[r²SCAN ΔSCF] amorphous SiO2 film with W(110) top and bottom electrodes and 1.8 × 10¹⁴ cm⁻² of extra oxygen, Si atom (bonded to 3 O at 1.66 to 1.78 Å and 1 W at 2.56 Å; 2.2 Å into the amorphous SiO2 from the electrode's outer plane) in a stack (remark: atoms' shifts narrowly missed their lab check; one small model of the interface; the stack has a lower, rebuilt form; the shift's zero is unsure by a few tenths of an eV; the frozen core made Si's shifts 12% too large in test molecules): core-level Si 2p binding-energy shift (relative to the mean line 3 to 5.5 Å from the metal in the amorphous SiO2) = -2.07 eV
[PBEsol ΔSCF on r²SCAN geometries] Si, substitutional Te neighboring substitutional B (Te_Si–B_Si), charge +1, atom: Si with 3 Si at 2.35 Å and 1 Te at 2.63 Å, 2.6 Å from the defect (remark: such values missed their lab check; one k-point can split like atoms by about 0.3 eV; the frozen core may make Si's shifts 10 to 20% too large; less sure, as charge may have moved towards the hole): core-level Si 2p binding-energy shift (relative to the perfect crystal) = 0.89 eV
[PBEsol ΔSCF on HSE06 geometries] SiO2 on Si(001), Si atom (bonded to 1 O at 1.64 Å and 3 Si at 2.34 to 2.43 Å; bonded to the added O; 0.7 Å into the Si from the interface) at a Si dangling bond (backed by three Si, a model of the Pb1 centre) with added OH (charge 0; 0.5 Å into the amorphous SiO2 from the interface) in a stack (remark: atoms' shifts narrowly missed their lab check; one small model of the interface; the frozen core made Si's shifts 12% too large in test molecules): core-level Si 2p binding-energy shift (relative to the mean line inside the Si without the defect) = 0.74 eV, initial-state part of the Si 2p shift (relative to the mean line inside the Si without the defect) = 0.30 eV, final-state (screening) part of the Si 2p shift (relative to the mean line inside the Si without the defect) = 0.44 eV
[r²SCAN ΔSCF on HSE06 geometries] model 4 of SiO2 on polar 4H-SiC surfaces, mean line of the regular Si atoms inside the amorphous SiO2 in a stack (remark: one small model of the interface; the frozen core made Si's shifts 12% too large in test molecules; includes this model's interface dipole): core-level Si 2p binding-energy shift (relative to the mean line inside the 4H-SiC) = 2.87 eV
[PBEsol ΔSCF on r²SCAN geometries] β-Si3N4 in P63/m, O interstitial neighboring antisite Si on the N sublattice (O_i–Si_N), charge -1, on the N site with 3 Si at 1.73 to 1.74 Å, atom: Si with 1 O at 1.64 Å and 3 Si at 2.13 to 2.14 Å, part of the defect (remark: such values missed their lab check; the frozen core may make Si's shifts 10 to 20% too large): core-level Si 2p binding-energy shift (relative to the perfect crystal) = -3.85 eV
[r²SCAN ΔSCF] 4H-SiC, C self-interstitial neighboring antisite C on the Si sublattice (C_i–C_Si), 4H polytype, charge +2, on the Si site with 4 C at 1.88 to 1.89 Å, atom: Si with 4 C at 1.87 to 2.03 Å, 3.1 Å from the defect (remark: such values missed their lab check; the frozen core may make Si's shifts 10 to 20% too large): core-level Si 2p binding-energy shift (relative to the same site in the perfect crystal) = 1.02 eV, core-level Si 2p binding-energy shift (relative to the mean over Si's sites in the perfect crystal) = 1.00 eV, initial-state part of the Si 2p shift (relative to the same site in the perfect crystal) = 1.08 eV, final-state (screening) part of the Si 2p shift (relative to the same site in the perfect crystal) = -0.06 eV
[HSE06 ΔSCF] amorphous HfO2 on amorphous SiO2, Si atom (bonded to 4 O at 1.61 to 1.65 Å; 2.8 Å from the defect's centre; 1.8 Å into the amorphous SiO2 from the interface) at interstitial H (charge -1; 2.3 Å into the amorphous SiO2 from the interface) in a stack (remark: atoms' shifts narrowly missed their lab check; one small model of the interface; the frozen core made Si's shifts 12% too large in test molecules): core-level Si 2p binding-energy shift (relative to the mean line inside the amorphous SiO2 without the defect) = -1.06 eV
[PBEsol ΔSCF on HSE06 geometries] Si4O5N2 on Si(001), Si atom (bonded to 1 H at 1.50 Å, 3 O at 1.73 to 1.76 Å and 1 N at 1.82 Å; bonded to the added H; 3.1 Å into the amorphous Si4O5N2 from the interface) at interstitial H (charge -1; 4.2 Å into the amorphous Si4O5N2 from the interface) in a stack (remark: atoms' shifts narrowly missed their lab check; one small model of the interface; the frozen core made Si's shifts 12% too large in test molecules): core-level Si 2p binding-energy shift (relative to the same atom without the defect) = -1.76 eV, initial-state part of the Si 2p shift (relative to the same atom without the defect) = -1.63 eV, final-state (screening) part of the Si 2p shift (relative to the same atom without the defect) = -0.13 eV